amorphous In-Ga-O with In:Ga = 2:1, O atom (bonded to 4 In at 2.16 to 2.34 Å), defect-free, quenched sample 8
functional: r²SCAN
remark: such values missed their lab check; a learned potential made the glass
C_Q (e²qQ/h) of ¹⁷O: 1.50 MHz
quadrupole asymmetry parameter η: 0.28

clean (010) surface of β-Ga2O3, Si atom (in C6H16NSi; bonded to 2 H and N, and to 2 O of the surface) of reacted SiH3(NiPr2) (split into C6H16NSi (on Ga and O) and H (on Ga)), coverage 0.73 per nm²
functional: HSE06 ΔSCF on r2SCAN+rVV10 geometries
remark: its lab check passed, but had no case like this; the surface is metastable, as it has a lower form; other products may be lower
Si 2p3/2 binding energy (referenced to the vacuum level of the adsorbate-free surface, calibrated to one measured line): 108.05 eV

SiH3SiH2 adsorbed on Ir(211) precovered with 3.7 Si per nm², 1.09 nm² cell
functional: RPBE//rev-vdW-DF2
remark: the same calculation in rev-vdW-DF2 missed its lab check on clean surfaces; a pose with a barely broken bond is lower; an adsorbed state may be short-lived
energy of formation from SiH4(g) and H2(g): -0.29 eV

polar orthorhombic HfO2 (space group Pca21, No. 29), pair made of a scandium-for-hafnium substitution and the hydrogen interstitial, charge -1, spin 1/2, about C1 symmetry, nucleus: Hf with 7 O at 2.05 to 2.30 Å and 1 H at 2.32 Å, 2.32 Å from the atom with the most spin
functional: DD-PBE0 on HSE06 geometries
remark: hardly checked against measurements for such a metal; this charge is never the stable one; the electron may be partly the host's own; the orbital term is left out, and may be large; the isotropic part lacks core polarization
Hf-177 isotropic HFCC: -8.94 MHz
¹⁷⁷Hf anisotropic hyperfine parameter b (A∥ = a + 2b): 3.11 MHz

clean Ag(111), surface Ag atom (bonded to H and 9 Ag, and to N of the adsorbate; 0.1 Å above the adsorbate-free surface's top heavy atom) beside the adsorbed product of the step N2H4 → NHNH2* + H* (N2H4 dissociates at a bond to H), coverage 0.87 per nm²
functional: r2SCAN+rVV10
remark: the product may have lower forms
bond distance R(Ag–H): 1.99 Å
smallest bonded Ag–Ag distance: 2.83 Å
maximum Ag–Ag bond length: 3.09 Å
Ag–N bond length to the adsorbate: 2.27 Å

wurtzite AlN (space group P63mc, No. 186), potassium-for-aluminum substitution, net spin 1 μB at charge -1 and 0 μB at charge -2
functional: r²SCAN
remark: such values missed their lab check
E(q = -1, R_eq of q = -2) − E(q = -1, R_eq of q = -1): 0.50 eV
electron–phonon coupling strength (Huang–Rhys factor) in charge state -1, from the geometry of charge state -2: 11
effective phonon frequency ħΩ for charge state -1 in the -1/-2 configuration coordinate diagram: 34 meV
E(q = -2, R_eq of q = -1) − E(q = -2, R_eq of q = -2): 0.80 eV
electron–phonon coupling strength (Huang–Rhys factor) in charge state -2, from the geometry of charge state -1: 17
effective phonon frequency ħΩ for charge state -2 in the -1/-2 configuration coordinate diagram: 40 meV

gaseous MoO2Cl2(NMe3), name: dichlorodioxo(trimethylamine)molybdenum
functional: binary-encounter-Bethe (BEB) theory on G0W0 levels//ωB97X-D3(BJ)
remark: not checked against measurements
maximum of the total ionization cross section σ_ion(E) for electron collisions: 25.3 Å²
electron energy at the ionization cross section maximum: 78 eV

zinc-blende GaP, pair made of a magnesium-for-gallium substitution and a phosphorus vacancy, charge -1, spin 1/2, about Cs symmetry, nucleus: P with 4 Ga at 2.36 to 2.41 Å, 2.41 Å from the atom with the most spin
functional: DD-PBE0 on HSE06 geometries
remark: the isotropic part lacks core polarization
³¹P Fermi contact hyperfine constant: 60.9 MHz
³¹P anisotropic hyperfine coupling constant b (A∥ = a + 2b): 7.65 MHz